First-principles data

Li2InAl (space group R-3m) by r²SCAN -> spectral bandwidth of optical hyperbolicity 0.00 eV, metric chroma (C*) 4, lightness in CIE L*a*b* colour space 83, CIELAB a* 1, b* color value (+ yellow, − blue) -4, minimum plasma frequency over polarization directions 2.51 eV
B1 YAs, no spin by r²SCAN -> ρ_calc 5.51 g/cm3, atomization energy per atom 5.32 eV per atom, electronic density of states at the Fermi level N(E_F) 0.075 per eV per atom [experimental value: YAs (Fm-3m): density 5.59 g/cm³ (298 K), cohesive energy 1043 kJ/mol (heats of formation)]
LiCuIn2Te4 (space group I-4) by r2SCAN+rVV10 -> elastic shear modulus 16 GPa, elastic modulus (E) 42 GPa
CeBi6O12 (space group P-1) by r²SCAN -> E_form -1.58 eV per atom
BaSr3Hf4Ge4O20 (space group P2), temperature: 300 by HSE -> HSE06 κ_ph(300 K) along the crystallographic c axis from the Peierls–Boltzmann equation 1.97 W/m-K
Ba12Hf6Zr5TiO36 (space group P-3m1) by r²SCAN (remark: without LO-TO splitting) -> highest optical phonon frequency at Γ 815 cm^-1
Ba2Sr3P3H (space group C2/m) by r²SCAN -> elastic shear modulus 24 GPa, elastic modulus (E) 60 GPa
CsHg2Cl5 (space group P21/m), (010) surface by r2SCAN+rVV10 -> specific surface energy 0.17 J m⁻²
Si4N5 (space group C2/m) by r²SCAN -> ρ_calc 2.65 g/cm3, decomposition energy ΔE_d (compound minus competing phases) 98 meV/atom, atomization energy per atom 5.88 eV per atom
Ag6Cd3Sb4Se9S3 (space group R3) by r2SCANh -> magnetic moment 0.00 μ_B/atom
SnGe2O6 (space group P42/mnm), temperature: 300, grain: 20 by r²SCAN -> phonon thermal conductivity along the c axis at 300 K from r2SCAN Boltzmann transport calculations 28.01 W/m-K
spinel MgIn2S4, carriers: electrons by HSE -> HSE06 electron effective mass along the lightest direction 0.40 mₑ, maximum eigenvalue of the electron effective mass tensor at the HSE06 level 0.40 mₑ, assured m*_DOS,e (HSE06) 0.69 mₑ, n-type Fermi surface complexity factor N_v*K* from HSE06 2.3, assured N_v*K* for electrons (HSE06) 2.3, minimum same-k energy spacing from the lowest conduction band to the next near the conduction band minimum in HSE06 0.01 eV
VIrGe (space group F-43m) by r2SCAN+rVV10 -> E_form -0.54 eV per atom
chalcopyrite ZnSiSb2 by HSE -> computed smallest direct gap 1.39 eV
half-Heusler ZrPdSn by r²SCAN -> ρ_calc 8.18 g/cm3, decomposition energy ΔE_d (compound minus competing phases) -164 meV/atom, atomization energy per atom 5.21 eV per atom [experimental value: density 8.32 g/cm³ (AgAsMg type, powder, X-ray density)]
MgBeTe2 (space group I-42d) by r²SCAN -> cell volume per atom 27.8 Å³/atom
BaLaBiTe (space group P4/mmm) by r²SCAN -> cell volume per atom 40.0 Å³/atom
HgS (space group Pnma) by HSE06 with spin-orbit coupling where it matters, at 300 K -> electron density-of-states effective mass (HSE06) 1.20 mₑ
CdZnSb4 (space group P41) by r2SCAN+rVV10 -> cell volume per atom 32.9 Å³/atom
Ba4YBi2TaO12 (space group Cm) by derived from HSE06, and from the Bethe-Salpeter equation (on r2SCAN's bands, from G0W0's gap), with any spin-orbit correction -> excitation energy of the lowest optically active exciton, including any spin-orbit correction 2.19 eV
TaNbMo2C2N2 (space group P3m1) by r²SCAN -> E_form -0.68 eV per atom
Mg2FeGaAl2O8 (space group Imm2) by r2SCAN+U -> Debye sound velocity 5.44 km s⁻¹, maximum sound velocity over all directions 9.39 km s⁻¹, minimum sound velocity over all directions 4.03 km s⁻¹, polycrystalline specific acoustic impedance ρv_L 38.3 MRayl, Cahill minimum thermal conductivity κ_min at 300 K 1.58 W/m-K
Mn3Ni2Zn (space group P-3m1) by r²SCAN -> largest local moment 3.73 Bohr magnetons, saturation magnetisation μ_0M_s 1.96 T, modulus of the electron spin polarization P(E_F) 56 %, FM stabilisation energy against the most favourable competing order 90 meV per magnetic atom
K3Na3Sc2In4O12 (space group C2/m) by r²SCAN -> cell volume per atom 13.2 Å³/atom